| formula | symmetry | method | remark | result |
|---|---|---|---|---|
| NbTiMo4 | P3m1 | optB86b-vdW | doubtful: the average over energy may be far from the value at the Fermi level itself, and can even change the other way | near-Fermi-level density of states (DOS, window half-width ≈ 0.2 eV) 0.715 states/eV per atom |
| Ni3O8 | R-3 | HSE | not the ground state | total magnetic moment per atom 0.36 Bohr magnetons per atom |